Computed values

Within PBEsol, neutral interstitial H (H(i)) in La2PtSi2 (C2/m) (30-atom cell, from the pure elements) is found to have an energy of formation of -0.67 eV.

Within SevenNet-0 (machine-learned potential), a neutral Sr-site vacancy (V(Sr)) in Sr2CuF6 (Cmce) (36-atom cell, from the pure elements) is found to have an energy of formation of 10.51 eV.

Within LDA, neutral Ca on the Li site (Ca(Li)) (site 2 of 2) in Li2CaPbCl6 (R3) (30-atom cell, from the pure elements) (remark: doubtful: it includes the strain energy of another functional's geometry) is found to have an energy of formation of -0.59 eV.

Within HSE06, a neutral Ga-site vacancy (V(Ga)) (site 5 of 7) in Ga7NP2As4 (P1) (28-atom cell, from the pure elements) (remark: doubtful: it includes the strain energy of another functional's geometry) is found to have an energy of formation of 4.90 eV.

Neutral interstitial Cu (Cu(i)) in BaInVF6 (P3m1) (27-atom cell, from the pure elements) was studied in PBEsol, where its energy of formation equals 2.55 eV.

Within r2SCAN+D3(BJ), a neutral O-site vacancy (V(O)) (next to 2 Hf and 1 Ti) in Hf2WTiO8 (C2) (36-atom cell, from the pure elements) (remark: doubtful: it includes the strain energy of another functional's geometry) is found to have an energy of formation of 6.58 eV.

A neutral O-site vacancy (V(O)) in CoPbO6At (P312) (27-atom cell, from the pure elements) was studied in PBEsol (remark: doubtful: the cell isn't fully relaxed), where its energy of formation equals 1.00 eV.

Within r2SCAN, neutral interstitial Sc (Sc(i)) in Sc3Ag3InSe8 (R-3m) (30-atom cell, from the pure elements) is found to have an energy of formation of -4.60 eV.

Within r2SCAN, a neutral Ta-on-Al antisite in Ta4Al3 (P6/mmm) (28-atom cell, Al-rich) is found to have an energy of formation of 1.20 eV.

Within PBEsol, a neutral Si vacancy (site 1 of 4) in Sn5Ge3Si4 (P3m1) (36-atom cell, from the pure elements) (remark: doubtful: a label or description may not fit the structure that was computed) is found to have an energy of formation of -0.17 eV.

Within BEEF-vdW, a neutral Fe-site vacancy (V(Fe)) (11-fold site) in Fe10GaAl5 (C2) (32-atom cell, from the pure elements) (remark: doubtful: it includes the strain energy of another functional's geometry) is found to have an energy of formation of 0.93 eV.

Within MACE-MPA-0 (machine-learned potential), neutral Y on the In site (Y(In)) (site 3 of 3) in Y3Sc2In3N8 (Cm) (32-atom cell, from the pure elements) is found to have an energy of formation of -3.99 eV.